r2SCAN+rVV10 gives tetragonal In2Ba4Te2Se5 in No. 127 a static dielectric constant for point-charge screening of 13.5.
r²SCAN gives tetragonal vanadium nickel germanide VNi6Ge in No. 123 a bulk modulus K of 221 GPa.